Computed values

| formula | space group | system | method | remark | result |
|---|---|---|---|---|---|
| GeAlAsSe | P4/mmm | neutral As-on-Ge antisite, 32-atom supercell | LDA | - | density of electronic states g(E) within roughly 0.4 eV on either side of the Fermi level 0.242 states/eV per atom |
| SnCu3 | P63/mmc | Co-for-Cu substitution, 16.7% Co doping | PBEsol | - | density of electronic states g(E) within roughly 0.4 eV on either side of the Fermi level 0.526 states/eV per atom; spin polarisation of the electronic states near the Fermi level -11.10 % |
| A15 trivanadium silicide | - | neutral Si vacancy defect, 32-atom supercell | AM05 | - | density of electronic states g(E) within roughly 0.4 eV on either side of the Fermi level 1.265 states/eV per atom |
| Ru3LaSiGe | P63/mmc | - | PBEsol | - | density of electronic states g(E) within roughly 0.4 eV on either side of the Fermi level 0.876 states/eV per atom |
| palladium | - | neutral C interstitial, 27-atom supercell | r2SCAN | doubtful | density of electronic states g(E) within roughly 0.4 eV on either side of the Fermi level 1.258 states/eV per atom |
| Be6P2BiAs | Fmm2 | - | PBEsol | - | density of electronic states g(E) within roughly 0.4 eV on either side of the Fermi level 0.076 states/eV per atom |
| Ti2Ni2GeSi | P21/m | - | r2SCAN | - | density of electronic states g(E) within roughly 0.4 eV on either side of the Fermi level 0.485 states/eV per atom |
| cubic Laves phase Al2Ca | - | - | r2SCAN+rVV10 | - | density of electronic states g(E) within roughly 0.4 eV on either side of the Fermi level 0.439 states/eV per atom |
| Hg2AsI | R3m | - | r2SCAN | - | density of electronic states g(E) within roughly 0.4 eV on either side of the Fermi level 0.071 states/eV per atom |
| MgCuSn | F-43m | - | PBEsol | - | density of electronic states g(E) within roughly 0.4 eV on either side of the Fermi level 0.326 states/eV per atom |
| Al2WHf3C2 | P3m1 | - | LDA | - | density of electronic states g(E) within roughly 0.4 eV on either side of the Fermi level 0.353 states/eV per atom |
| Nb3TaS4Se4 | P3m1 | neutral Nb vacancy defect (site 1 of 3), 36-atom supercell | r2SCAN+D3(BJ)-ATM | doubtful | density of electronic states g(E) within roughly 0.4 eV on either side of the Fermi level 0.551 states/eV per atom |
| MoNbS4 | P-6m2 | at a (0001) biaxial strain of +3% | r2SCAN+D3(BJ)+SOC | doubtful | density of electronic states g(E) within roughly 0.4 eV on either side of the Fermi level 0.364 states/eV per atom |
| AlCu3 | P21/m | Zn-for-Al substitution, 25% Zn doping | PBEsol | - | density of electronic states g(E) within roughly 0.4 eV on either side of the Fermi level 0.276 states/eV per atom |
| molybdenum | - | neutral vacancy, 32-atom supercell | r2SCAN | doubtful | density of electronic states g(E) within roughly 0.4 eV on either side of the Fermi level 0.583 states/eV per atom |
| MoRe2O9 | Cmmm | - | r2SCAN | - | density of electronic states g(E) within roughly 0.4 eV on either side of the Fermi level 0.289 states/eV per atom |
| AlZr2N MAX phase | - | - | MS2 | - | density of electronic states g(E) within roughly 0.4 eV on either side of the Fermi level 0.360 states/eV per atom |
| In3Al3N4As2 | P3m1 | - | r2SCAN | - | density of electronic states g(E) within roughly 0.4 eV on either side of the Fermi level 0.056 states/eV per atom |
| TiHf3C2N2 | P4mm | S-for-N substitution (next to 2 Hf and 4 Ti), substituted fraction x = 1/8 | PW91 | - | density of electronic states g(E) within roughly 0.4 eV on either side of the Fermi level 0.217 states/eV per atom |
| Pt8Ge3Si5 | Pm | Bi-for-Ge substitution (next to 2 Ge and 6 Pt), substituted fraction x = 1/6 | PBEsol | - | density of electronic states g(E) within roughly 0.4 eV on either side of the Fermi level 0.304 states/eV per atom |
| BaCaCd4Sb4 | P2/m | Ga substituting for Cd (7-fold site), 12.5% Ga | RPBE | - | density of electronic states g(E) within roughly 0.4 eV on either side of the Fermi level 0.138 states/eV per atom |
| MoSi7C8 | R3m | N-for-C substitution (site 5 of 8), 12.5% N doping | r2SCAN | - | density of electronic states g(E) within roughly 0.4 eV on either side of the Fermi level 0.208 states/eV per atom |
| Pt4S3Se3Te2 | Pm | neutral Se vacancy defect (site 3 of 3), 24-atom supercell | PBE+D3(BJ) | - | density of electronic states g(E) within roughly 0.4 eV on either side of the Fermi level 0.284 states/eV per atom |
| indium bismuthide | P4/nmm | at a (001) biaxial strain of +0.5% | PBE | - | density of electronic states g(E) within roughly 0.4 eV on either side of the Fermi level 0.369 states/eV per atom |
| niobium carbide | P63/mmc | neutral Nb vacancy defect, 36-atom supercell | r2SCAN | - | density of electronic states g(E) within roughly 0.4 eV on either side of the Fermi level 0.434 states/eV per atom |
| BiCdCaF | P4/nmm | - | r2SCAN+D4+SOC | - | density of electronic states g(E) within roughly 0.4 eV on either side of the Fermi level 0.041 states/eV per atom |
| MoWNbSi6 | Fmm2 | neutral Si vacancy defect (next to 3 Mo, 1 Nb, 5 Si and 1 W), 27-atom supercell | PBEsol | - | density of electronic states g(E) within roughly 0.4 eV on either side of the Fermi level 0.383 states/eV per atom |
| Si4C3Ge | Amm2 | B-for-C substitution (site 1 of 2), 8.33% B doping | PBE | - | density of electronic states g(E) within roughly 0.4 eV on either side of the Fermi level 0.092 states/eV per atom |
| VTiSi4 | P21/m | Zn-for-Si substitution (site 3 of 4), 12.5% Zn doping | WC | - | density of electronic states g(E) within roughly 0.4 eV on either side of the Fermi level 0.368 states/eV per atom |
| Zr2Hf3N5 | R-3m | - | PBE | - | density of electronic states g(E) within roughly 0.4 eV on either side of the Fermi level 0.317 states/eV per atom |
| VRuF6Cl2 | Fm-3m | Fe-for-Ru substitution, substituted fraction x = 1/4 | PBE | doubtful: the cells may be in different spin or electronic states, so their differences needn't come from the stated change | density of electronic states g(E) within roughly 0.4 eV on either side of the Fermi level 1.072 states/eV per atom; total magnetization of the cell 10.37 Bohr magnetons |
| Pt8GeSi3 | P2/m | neutral Si vacancy defect (site 1 of 2), 24-atom supercell | PBE | - | density of electronic states g(E) within roughly 0.4 eV on either side of the Fermi level 0.324 states/eV per atom |